DFT results

Compound, Case, Theory, Remark, Result
perovskite compound LaLuO3, "cell and ions fully relaxed at 0 GPa, Pnma", DFT-PBEsol, not checked against measurements, "minimum Γ-point optical phonon wavenumber (20-atom cell, without LO/TO splitting) 77 cm⁻¹; highest zone-centre optical phonon frequency in the 20-atom cell without LO-TO splitting 638 cm⁻¹"
the aqueous cleavage of the Al-O bond of Al(OH)2(H2O)-OAl(OH)2(H2O) (a cluster model of Al2O3) by HBr, "3 further explicit waters, etchant at 1 mol/L, its parts already together, an alternative to the lowest path found, a path on which the metal first binds the new group", LC-ωPBE-D3(BJ)/SMD//B3LYP-D4, "this method missed its lab check; the metal has fewer neighbors than in many solids, so may react far more easily than its film; the metal may hold too few waters; ωB97M-V's barriers on metals are below measured ones; forms with a further bridge, which can be much lower, were left out", "effective activation Gibbs energy at 25 °C (maximum rise above the lowest preceding minimum, reactants included) 49.4 kJ/mol"
OH* → H* + O* on Mo(321), -, harmonic transition-state theory on RPBE//rev-vdW-DF2, -, "log10(k_f/s⁻¹) at 200 °C 3.6; log10(k_f/s⁻¹) at 300 °C 5.2; log10(k_f/s⁻¹) at 400 °C 6.3; log10 of the reverse rate constant in s⁻¹ at 300 °C, per site at unit coverages -1.2"
fcc Cu Σ5 (001) twist grain boundary containing Ti, solute concentration at the boundary of 1 atom/0.64 nm², DFT-PBEsol, the same calculation in r2SCAN missed its lab check, solute segregation energy to the lowest-energy site from a substitutional site in bulk Cu (negative if bound) -0.29 eV
gas-phase reaction Ru(PF3)5 → Ru(PF3)4 + PF3, -, a collision-limit estimate on r²SCAN-D4//PBE0-D3(BJ), not checked against measurements, "log10(k∞,max/s⁻¹) at 200 °C -0.5; log10(k∞,max/s⁻¹) at 300 °C 3.1; log10(k∞,max/s⁻¹) at 400 °C 5.6"
aqueous half-reaction [WO3(OH)]⁻ + 2 H2O + H⁺ + e⁻ ⇌ [WO(OH)4(H2O)]⁻, -, PBE0-D3(BJ)/SMD//B3LYP-D4 with no outer waters, the same calculation in ωB97M-V/SMD missed its lab check; the method's mean absolute error on like measurements is 0.38 V, standard-state reduction potential referenced to SHE -0.85 V
OH-terminated amorphous SiO2 (4.1 OH nm⁻²), "reaction O-H* + ZnEt2 → O-ZnEt* + C2H6 (ZnEt2 = diethylzinc) at a full inhibitor layer of (dimethylamino)trimethylsilane (bound by SiMe3(NMe2) + H* → SiC3H9* + C2H7N; 2.8 per nm²), cell footprint 1.45 nm², gas pressure set to 10 Pa", transition-state theory on ωB97M-V//r²SCAN+rVV10, not checked against measurements; one patch of a glass that a learned potential made; the slab has a lower form; with estimated vibrations, Arrhenius activation energy of the reaction from the adsorbed state at 250 °C 0.98 eV; log10 of the rate constant from the adsorbed state in s⁻¹ at 250 °C 1.8; log10 of the reverse rate constant in s⁻¹ at 250 °C -6.2; decadic logarithm of the rate constant for release of the gaseous product from the surface in s⁻¹ at 250 °C 12.8; log10 of the reactive sticking coefficient at 250 °C -10.2
"Ce-doped polar orthorhombic (Pca2_1) HfO2 with Ce on 6.25% of cation sites, the dopants filling adjacent cation planes normal to the polar phase's c axis in turn", "Hf30Ce2O64 supercell, zero stress", r²SCAN+rVV10, -, cell volume normalized per cation site 33.61 Å^3; mean polar shift of the anions from ideal fluorite positions 0.280 angstrom
substitutional O at the Ni site 0.2 Å below the Al/Ni-terminated NiAl(110) surface, O shifts off the site during geometry optimization, r²SCAN+rVV10 on rescaled rev-vdW-DF2 geometries, "the same calculation in rev-vdW-DF2 missed its lab check on pure metals; metastable, as the impurity lies lower away from the site", E_f(O_Ni) referenced to H2O(g) − H2(g) and to FM bulk Ni 0.20 eV; segregation energy relative to the equivalent site 4.2 Å below the surface (negative if this site is favored) -1.06 eV
Si(110) surface with all other sites capped by H, "band of the Si-H stretch of SiH bonded to three Si (one mode per cell) at the reacting site after the step GeH4(g) → GeH3* + H* (at two bonded surface atoms (bare Si and bare Si)), 1.3 nm² supercell", DFT-PBEsol, not checked against measurements; the product may have lower forms, absolute IR intensity A per cell (E-field perpendicular to the surface) 6.6 km/mol
amorphous InGaZnO4 with 6.9 OH per nm², "C atom (in C6H18N3Ti; bonded to 3 H and N; one of 6 alike) of the adsorbed product of the step O-H* + Ti(NMe2)4 → O-Ti(NMe2)3* + HNMe2, coverage 0.86 per nm²", HSE06 ΔSCF on r²SCAN+rVV10 geometries, "not checked against measurements; one small patch, and a learned potential made the glass; the surface is metastable, as it has a lower form; the product may have lower forms", C 1s binding energy minus that of C bonded to 3 H and N in gas-phase Ti(NMe2)4 -0.62 eV
fourth transition state in the aqueous cleavage of the Si-O bond of SiF3-OSi(CH3)3 (a cluster model of a silylated oxide or low-k film) by F⁻, "3 further explicit waters, etchant at 1 mol/L, associative path; at this point: Si-O breaks", B3LYP-D4/C-PCM, -, Si-O bond distance (bond to the leaving group) 2.906 angstrom; magnitude of the unstable-mode frequency 56 cm⁻¹